DFT results

Within r2SCAN, the (11-20) surface of Sc2Si3Y2 [P-6m2] (d_slab = 4.7 Å) (remark: doubtful: it includes the strain energy of another functional's geometry) is found to have an E_surf of 1.04 J m⁻². The (11-20) surface of C2GaV [P63mc] (d_slab = 8.2 Å) was studied in PET-OMAD-S (machine-learned potential), where its E_surf equals 1.97 J m⁻². Within PET-MAD-S 1.6 (machine-learned potential), the (100) surface of Ge2TiV [Immm] (d_slab = 3.6 Å) is found to have an E_surf of 1.77 J m⁻². The (11-20) surface of Ga2AlAs2Sb [P3m1] (4.2 Å film) was studied in PET-MAD-S 1.6 (machine-learned potential), where its E_surf equals 0.54 J m⁻². Within PET-OMAD-S+D3(BJ) (machine-learned potential), the (100) surface of Ga3Al2As5 [Imm2] (8.1 Å film) is found to have an E_surf of 0.97 J m⁻². Within PBE, the (001) surface of α-cristobalite silica [P41212] (d_slab = 10.6 Å) is found to have an E_surf of 1.88 J m⁻². As measured, SiO2 (amorphous) has a mean surface energy of 0.259 J/m² (296 K, surface in air, HF solution calorimetry). The (100) surface of Zr4CAs4 [I4/mmm] (7.0 Å film) was studied in PBE (remark: doubtful: it includes the strain energy of another functional's geometry), where its E_surf equals 0.62 J m⁻². The (101) surface of CoIrSi4 [P4/mmm] (d_slab = 6.4 Å) was studied in r2SCAN, where its E_surf equals 1.29 J m⁻².